formula  system  method  remark  result
amorphous Ga-Zn oxide (Ga:Zn = 5:1)  O atom (bonded to 3 Ga at 1.83 to 2.07 Å), defect-free, quenched sample 5  r2SCAN with semicore states  such values missed their lab check; a learned potential made the glass  nuclear quadrupole coupling constant C_Q of ¹⁷O 5.65 MHz
In-Ga-Zn oxide (amorphous, 1:4:1 metal atomic ratio)  O atom (bonded to 2 Ga and 1 Zn; 3.33 Å from the defect) at an O vacancy holding two H (charge +2; as one H on metal and a hydroxyl; the missing O was bonded to 2 Ga and 1 Zn; nearest metals Ga at 1.9 Å, Ga at 2.2 Å, Zn at 2.6 Å, Ga at 3.0 Å and Ga at 3.6 Å)  r²SCAN  such values missed their lab check; a learned potential made the glass  nuclear quadrupole coupling constant C_Q of ¹⁷O 5.79 MHz; η_Q 0.52
amorphous InZnO_x (In/Zn = 2/1)  O atom (bonded to 3 In and 1 Zn; 3.19 Å from the defect) at an O vacancy (charge 0; the missing O was bonded to 3 In and 1 Zn; nearest metals In at 2.0 Å, In at 2.1 Å, In at 2.5 Å, Zn at 2.8 Å and In at 3.0 Å)  r²SCAN  such values missed their lab check; a learned potential made the glass; it may ionize in a larger cell  nuclear quadrupole coupling constant C_Q of ¹⁷O 1.77 MHz; η_Q 0.71
amorphous InZnO_x (In/Zn = 1/1)  O atom (bonded to 1 In and 3 Zn; 2.98 Å from the defect) at an O vacancy (charge 0; the missing O was bonded to 1 In and 2 Zn; nearest metals In at 1.2 Å, Zn at 1.8 Å, Zn at 1.8 Å, In at 3.4 Å and Zn at 3.5 Å)  r²SCAN  such values missed their lab check; a learned potential made the glass  nuclear quadrupole coupling constant C_Q of ¹⁷O -1.14 MHz; η_Q 0.56
In-Ga-Zn oxide (amorphous, 2:1:3 metal atomic ratio)  O atom (bonded to 3 In and 1 Zn; 2.86 Å from the defect) at an O vacancy holding two H (charge 0; as two H on metals; the missing O was bonded to 2 In and 2 Zn; nearest metals In at 2.2 Å, In at 2.2 Å, Zn at 2.4 Å, Zn at 3.1 Å and Zn at 3.1 Å)  HSE06 on r2SCAN geometries  such values missed their lab check; a learned potential made the glass  nuclear quadrupole coupling constant C_Q of ¹⁷O 1.94 MHz
amorphous GaZnO_x (Ga/Zn = 1/1)  O atom (bonded to 1 Ga and 2 Zn at 1.85 to 1.89 Å), defect-free quenched configuration #3  r2SCAN with semicore states  such values missed their lab check; a learned potential made the glass  nuclear quadrupole coupling constant C_Q of ¹⁷O 3.57 MHz
amorphous InZnO_x (In/Zn = 1/5)  O atom (bonded to 1 In and 3 Zn; 3.19 Å from the defect) at an O vacancy holding one H (charge +1; as H on metal; the missing O was bonded to 1 In and 3 Zn; nearest metals Zn at 2.1 Å, Zn at 2.2 Å, Zn at 2.4 Å, In at 2.4 Å and Zn at 3.1 Å)  r²SCAN  such values missed their lab check; a learned potential made the glass; the sign means little, as η is near 1  nuclear quadrupole coupling constant C_Q of ¹⁷O 1.69 MHz; η_Q 0.93
amorphous GaZnO_x (Ga/Zn = 2/1)  O atom (bonded to 2 Ga and 1 Zn at 1.84 to 2.02 Å), defect-free quenched configuration #6  LAK on r2SCAN geometries  such values missed their lab check; a learned potential made the glass  nuclear quadrupole coupling constant C_Q of ¹⁷O 4.63 MHz
amorphous InGaO_x (In/Ga = 1/5)  O atom (bonded to 1 In and 2 Ga; 2.87 Å from the defect) at an O vacancy (charge 0; the missing O was bonded to 3 Ga; nearest metals Ga at 1.5 Å, Ga at 1.6 Å, Ga at 2.3 Å, In at 3.5 Å and Ga at 3.7 Å)  LAK on r2SCAN geometries  such values missed their lab check; a learned potential made the glass  nuclear quadrupole coupling constant C_Q of ¹⁷O 5.11 MHz
amorphous InZnO_x (In/Zn = 5/1)  O atom (bonded to 4 In at 2.14 to 2.26 Å), defect-free quenched configuration #6  r2SCAN with semicore states  such values missed their lab check; a learned potential made the glass  nuclear quadrupole coupling constant C_Q of ¹⁷O 2.52 MHz
In-Ga-Zn oxide (amorphous, 2:3:1 metal atomic ratio)  O atom (bonded to 2 In and 1 Ga; to 3 In and 1 Ga without the defect; 3.40 Å from the defect) at interstitial H (charge +1; as a hydroxyl; nearest metals Ga at 2.4 Å, In at 2.5 Å, Ga at 2.5 Å, Ga at 2.8 Å and Ga at 3.0 Å)  HSE06 on r2SCAN geometries  such values missed their lab check; a learned potential made the glass; includes a lasting rearrangement of the glass  nuclear quadrupole coupling constant C_Q of ¹⁷O -3.72 MHz
In-Ga-Zn oxide (amorphous, 3:2:1 metal atomic ratio)  O atom (bonded to 1 In and 2 Ga; 2.99 Å from the defect) at interstitial H (charge -1; as a hydroxyl; nearest metals Ga at 2.5 Å, In at 2.7 Å, In at 2.9 Å, In at 2.9 Å and In at 3.0 Å)  HSE06 on r2SCAN geometries  such values missed their lab check; a learned potential made the glass; it may ionize in a larger cell; metals trap two of the electrons, and in HSE06 such forms are almost never as stable as charge +1; includes a lasting rearrangement of the glass  nuclear quadrupole coupling constant C_Q of ¹⁷O 4.13 MHz
In-Ga-Zn oxide (amorphous, 5:1:6 metal atomic ratio)  O atom (of a hydroxyl; neighbours Zn at 2.07 Å (which has 4 O), In at 2.22 Å (6 O), In at 2.35 Å (6 O); H at 1.016 Å; 1.02 Å from the defect) at interstitial H (charge -1; as a hydroxyl; nearest metals Zn at 2.2 Å, Zn at 2.4 Å, In at 2.5 Å, Zn at 2.7 Å and In at 2.7 Å)  HSE06 on r2SCAN geometries  such values missed their lab check; a learned potential made the glass; it may ionize in a larger cell; metals trap two of the electrons, and in HSE06 such forms are almost never as stable as charge +1  nuclear quadrupole coupling constant C_Q of ¹⁷O 3.53 MHz; η_Q 0.66
amorphous InGaO_x (In/Ga = 3/1)  O atom (bonded to 3 In and 1 Ga; 3.99 Å from the defect) at an O vacancy (charge +2; the missing O was bonded to 3 In and 1 Ga; nearest metals In at 2.0 Å, In at 2.0 Å, Ga at 2.2 Å, In at 2.6 Å and Ga at 3.7 Å)  HSE06 on r2SCAN geometries  such values missed their lab check; a learned potential made the glass  nuclear quadrupole coupling constant C_Q of ¹⁷O -2.58 MHz
amorphous In-Zn oxide (In:Zn = 1:2)  O atom (bonded to 1 In and 4 Zn; to 1 In and 3 Zn without the defect; 3.79 Å from the defect) at an O vacancy holding one H (charge +1; as H on metal; the missing O was bonded to 3 In and 2 Zn; nearest metals Zn at 1.9 Å, In at 2.1 Å, In at 2.5 Å, In at 2.7 Å and Zn at 2.7 Å)  r²SCAN  such values missed their lab check; a learned potential made the glass  nuclear quadrupole coupling constant C_Q of ¹⁷O 2.02 MHz; η_Q 0.66
amorphous InGaO_x (In/Ga = 1/1)  O atom (bonded to 2 In and 1 Ga; 2.86 Å from the defect) at an O vacancy (charge +2; the missing O was bonded to 3 In; nearest metals In at 2.7 Å, In at 2.7 Å, Ga at 2.8 Å, In at 2.9 Å and In at 3.2 Å)  r²SCAN  such values missed their lab check; a learned potential made the glass  nuclear quadrupole coupling constant C_Q of ¹⁷O 5.21 MHz; η_Q 0.89